CsK₂Au₃Br₆ (C2/m, No. 12) | DFT (PBEsol) | average distance from Cs to its 6 nearest neighbors 3.604 Å
Cs₂RbKI₄ (Cmmm, No. 65) | DFT (r2SCAN) | average distance from Cs to its 6 nearest neighbors 3.780 Å
Cs₂Rb₂Au₂HCl (P2/m, No. 10) | hybrid DFT (HSE06) | average distance from Cs to its 6 nearest neighbors 3.480 Å | average distance from Rb to its 6 nearest neighbors 3.476 Å
CsRbTlInTe₂ (Pm, No. 6) | DFT (r2SCAN) | average distance from Cs to its 6 nearest neighbors 3.848 Å | average distance from Rb to its 6 nearest neighbors 3.705 Å
Cs₂ScBiTe₄ (P2/m, No. 10) | DFT (r2SCAN) | average distance from Cs to its 6 nearest neighbors 3.817 Å